First-principles data

Pt3TeS4Se, 2D form by HSE06 -> computed largest Eg near the Fermi energy 2.199 eV, computed energy of the lowest unoccupied state relative to the highest occupied state 2.199 eV
monoclinic ordered Cd0.6Hg0.4Se (space group Cm, #8), neutral point defect V_Se (site 3 of 3), supercell size: 30 atoms, reference: pure elements by r²SCAN+SOC (remark: doubtful: it includes the strain energy of another functional's geometry) -> defect formation energy 2.19 eV
rhombohedral Al6C3N2 (space group R-3m, #166), point defect Se_N, substituted fraction x = 1/8 by PBEsol -> ΔE_sub 3.02 eV
monoclinic intermetallic Fe4ZnGa(010) surface (space group C2/m, #12), 4.0 Å thick film by HSE06 -> net magnetization 1.97 μB/atom
triclinic AuGaTe2 (gold gallium telluride) (space group P1, #1) by HSE06+D3(BJ) -> computed largest Eg near the Fermi energy 0.437 eV, computed energy of the lowest unoccupied state relative to the highest occupied state 0.437 eV
intermetallic MgY2Ag, thin (110)-oriented layer, approximately 10 Å thick, with Au on the outermost Ag sites by optB88-vdW -> density of electronic states g(E) within roughly 0.2 eV on either side of the Fermi level 1.044 states/eV per atom
monoclinic Zr2WTiTe8 (zirconium tungsten titanium telluride) (space group C2/m, #12), 2D form, 1 monolayer by optB86b-vdW -> work function Φ 4.87 eV
SnSiBi2Te6 (space group P31m) by TASK (remark: doubtful) -> effective mass of electrons 0.26 m0